We ran optB88-vdW//rev-vdW-DF2 on *CH3CH2CH3 → *CH3CH2CH2 + *H over Rh(100) (remark: not checked against measurements) and found that its energy of reaction with all species adsorbed separately is 0.07 eV.

When the reaction O-H* + O-SiH2(NEt2)* → (O)2SiH2* + HNEt2 (later ligand exchange; following O-H* + SiH2(NEt2)2 → O-SiH2(NEt2)* + HNEt2; the grafted Si is bonded to one O of the surface) on hydroxylated monoclinic HfO2(001) surface bearing 7.6 bridging OH per nm² (calculated in a cell of 1.06 square nanometers) is calculated with HSE06-D3(BJ)//r2SCAN+rVV10 (remark: not checked against measurements), the ΔE_rxn (to separated products) is 0.14 eV, the reaction energy to the bound products, pre-desorption is -0.71 eV and the energy required to desorb the gaseous product is 0.84 eV.